1. Ba3CaTi4O12 [I4mm]: a learned potential, harmonic, on a structure that the potential relaxed and DFT didn't frequency of the softest zone-centre optic mode with a machine-learning interatomic potential (negative when imaginary) -51 cm⁻¹, MLIP highest zone-center phonon frequency without the non-analytical correction 798 cm⁻¹, phonon ω$_{min}$ over cell-doubling q (ML potential, < 0 if imaginary) 43 cm⁻¹, MLIP minimum phonon frequency ω$_{min}$ (negative if imaginary, otherwise 0) -51 cm⁻¹, maximum phonon frequency (machine-learning potential) 819 cm⁻¹
2. Tl$_{2}$AgCuS$_{2}$ [Pccm], element: Cu: a learned potential, harmonic, on a structure that the potential relaxed and DFT didn't frequency of the softest zone-centre optic mode with a machine-learning interatomic potential (negative when imaginary) 36 cm⁻¹, MLIP highest zone-center phonon frequency without the non-analytical correction 256 cm⁻¹, phonon ω$_{min}$ over cell-doubling q (ML potential, < 0 if imaginary) 14 cm⁻¹, MLIP minimum phonon frequency ω$_{min}$ (negative if imaginary, otherwise 0) 0 cm⁻¹, maximum phonon frequency (machine-learning potential) 256 cm⁻¹, average vibrational frequency calculated with a machine-learned force field 106 cm⁻¹
3. KBiOF$_{2}$ [P4/nmm]: PET-MAD, harmonic, on a structure that the potential relaxed and DFT didn't frequency of the softest zone-centre optic mode with a machine-learning interatomic potential (negative when imaginary) -50 cm⁻¹, MLIP highest zone-center phonon frequency without the non-analytical correction 550 cm⁻¹, phonon ω$_{min}$ over cell-doubling q (ML potential, < 0 if imaginary) -63 cm⁻¹, MLIP minimum phonon frequency ω$_{min}$ (negative if imaginary, otherwise 0) -63 cm⁻¹, maximum phonon frequency (machine-learning potential) 583 cm⁻¹
4. ScMgPd [P$\bar{6}$2m]: a learned potential, harmonic, on a structure that the potential relaxed and DFT didn't frequency of the softest zone-centre optic mode with a machine-learning interatomic potential (negative when imaginary) 87 cm⁻¹, MLIP highest zone-center phonon frequency without the non-analytical correction 317 cm⁻¹, phonon ω$_{min}$ over cell-doubling q (ML potential, < 0 if imaginary) 18 cm⁻¹, MLIP minimum phonon frequency ω$_{min}$ (negative if imaginary, otherwise 0) 0 cm⁻¹, maximum phonon frequency (machine-learning potential) 317 cm⁻¹, average vibrational frequency calculated with a machine-learned force field 165 cm⁻¹
5. Bi$_{4}$Re$_{2}$O$_{13}$ [P2$_{1}$]: a learned potential, harmonic, on a structure that the potential relaxed and DFT didn't frequency of the softest zone-centre optic mode with a machine-learning interatomic potential (negative when imaginary) 27 cm⁻¹, MLIP highest zone-center phonon frequency without the non-analytical correction 981 cm⁻¹, phonon ω$_{min}$ over cell-doubling q (ML potential, < 0 if imaginary) 17 cm⁻¹, MLIP minimum phonon frequency ω$_{min}$ (negative if imaginary, otherwise 0) 0 cm⁻¹, maximum phonon frequency (machine-learning potential) 981 cm⁻¹, average vibrational frequency calculated with a machine-learned force field 335 cm⁻¹
6. KAgTe [P6$_{3}$/mmc], element: Ag: PET-OMAD, harmonic (on a structure that the potential relaxed and DFT didn't) frequency of the softest zone-centre optic mode with a machine-learning interatomic potential (negative when imaginary) 36 cm⁻¹, MLIP highest zone-center phonon frequency without the non-analytical correction 145 cm⁻¹, phonon ω$_{min}$ over cell-doubling q (ML potential, < 0 if imaginary) 24 cm⁻¹, MLIP minimum phonon frequency ω$_{min}$ (negative if imaginary, otherwise 0) 0 cm⁻¹, maximum phonon frequency (machine-learning potential) 164 cm⁻¹, average vibrational frequency calculated with a machine-learned force field 91 cm⁻¹
7. CsRb$_{2}$NaSe$_{2}$ [Cmcm], element: Cs: a learned potential, harmonic, on a structure that the potential relaxed and DFT didn't frequency of the softest zone-centre optic mode with a machine-learning interatomic potential (negative when imaginary) 29 cm⁻¹, MLIP highest zone-center phonon frequency without the non-analytical correction 194 cm⁻¹, phonon ω$_{min}$ over cell-doubling q (ML potential, < 0 if imaginary) 19 cm⁻¹, MLIP minimum phonon frequency ω$_{min}$ (negative if imaginary, otherwise 0) 0 cm⁻¹, maximum phonon frequency (machine-learning potential) 211 cm⁻¹, average vibrational frequency calculated with a machine-learned force field 91 cm⁻¹
8. Li$_{2}$HfWO$_{6}$ [R3]: a learned potential, harmonic, on a structure that the potential relaxed and DFT didn't frequency of the softest zone-centre optic mode with a machine-learning interatomic potential (negative when imaginary) 145 cm⁻¹, MLIP highest zone-center phonon frequency without the non-analytical correction 915 cm⁻¹, phonon ω$_{min}$ over cell-doubling q (ML potential, < 0 if imaginary) 74 cm⁻¹, MLIP minimum phonon frequency ω$_{min}$ (negative if imaginary, otherwise 0) 0 cm⁻¹, maximum phonon frequency (machine-learning potential) 922 cm⁻¹, average vibrational frequency calculated with a machine-learned force field 377 cm⁻¹